crystal; space group; case; method; remark; result; experiment
orthorhombic Mg₄GeSiO₈; Ima2; -; MACE-MPA-0 (machine-learned potential); -; B0 149 GPa; -
rhombohedral CuAlHf₂O₆; R3; -; MACE-MPA-0 (machine-learned potential); -; B0 168 GPa; -
tetragonal GeSi₉; I4̄; neutral Si vacancy (site 2 of 3), 40-atom cell; r2SCAN meta-GGA; -; "average outward displacement of the defect's nearest neighbors -0.279 Å; largest host-atom relaxation distance 0.401 Å"; -
MgHgCd2Te4; I-4; -; DFT-LDA; -; me* 0.06 mₑ; -
trigonal Na₃Cl₂I; P3̄m1; (101̄0) surface plane, 11.0 Å film; HSE06 hybrid DFT; -; computed minimum vertical band gap 4.112 eV; -
AuCu3Sn4; Cmce; -; PET-OMat-S (machine-learned potential); -; B0 70 GPa; -
tetragonal Sr₂TiTaO₆; P4/mmm; Bi on the Sr site, 25% Bi; r2SCAN meta-GGA; -; mean density of states in a window of roughly ±0.4 eV centred on EF 0.351 states/eV per atom; -
tetragonal BiSi₂NbO₈; I4̄m2; (1 0 0) surface plane, 6.9 Å film; PBE0@PBE; -; conduction band minimum below the vacuum level 3.46 eV; -
cubic SnGe₇; P4̄3m; -; DFT (PBE); -; mean density of states in a window of roughly ±0.4 eV centred on EF 0.062 states/eV per atom; -
rhombohedral GeSb₂Se₂Te₂; R3m; neutral Sb vacancy (next to 6 Se), 28-atom cell, from the pure elements; rev-vdW-DF2; -; formation enthalpy 1.11 eV; -
MgO; Fm-3m; (110) surface, 9.0 Å film; r²SCAN+D4; -; surface energy 2.61 J/m2; MgO (Fm-3m): mean surface energy 1 J/m² (298 K, in vacuum)
orthorhombic CuBiS₂; Pnma; (1 0 0) surface plane, 12.3 Å film; DFT (PBEsol); -; conduction band minimum below the vacuum level 4.20 eV; -
trigonal GaAlN₂; P3m1; C on the N site (site 3 of 6), 1 in 24; HSEsol; -; "computed widest gap in the density of states around EF 2.935 eV; computed occupied-unoccupied gap 0.000 eV; maximum local spin moment 0.346 Bohr magnetons"; -
trigonal SnSi₅C₆; P3m1; -; HSE06@PBE; -; "computed widest gap in the density of states around EF 1.587 eV; computed occupied-unoccupied gap 1.587 eV"; -
tetragonal Au₈PbGe₃; P4̄m2; -; SevenNet-l3i5 (machine-learned potential); -; highest Γ-point phonon frequency of the simulation cell 181.6 cm-1; -
tetragonal Lu₂NbVO₈; I4̄; neutral Li interstitial, 24-atom cell; DFT (PBEsol); -; largest host-atom relaxation distance 0.170 Å; -
tetragonal HfTiN₂; P4/mmm; Nb on the Hf site, 1 in 8; MACE-MPA-0 (machine-learned potential); -; substitution energy E_sub 1.48 eV; -
triclinic Sn₃Se₂S₄; P1̄; sheet, 2 layers; DFT-LDA; doubtful; me* 0.35 mₑ; -
Zr₂VSe₆; -; sheet; DFT-LDA; doubtful: it includes the strain energy of another functional's geometry; ΔEf -1.05 eV atom⁻¹; -
antifluorite dimagnesium stannide; -; (1 1 0) surface plane, 11.9 Å film; PET-OMAD-S (machine-learned potential); -; surface energy 0.66 J/m2; -
orthorhombic La₂Al₃In; Pmm2; Zn on the Al site (next to 2 Al and 1 In), 16.7% Zn; WC; -; mean density of states in a window of roughly ±0.4 eV centred on EF 0.623 states/eV per atom; -
MgCd4Te5; Imm2; (100) surface, 4.7 Å film; DFT (PBE); -; surface energy 0.18 J/m2; -
tetragonal strontium hydride bromide; P4/nmm; (1 0 0) surface plane, 10.5 Å film; PBE+D3; -; conduction band minimum below the vacuum level 1.69 eV; -
rhombohedral Au₂InSnSb₂; R3m; -; DFT (PBE); -; mean density of states in a window of roughly ±0.4 eV centred on EF 0.421 states/eV per atom; -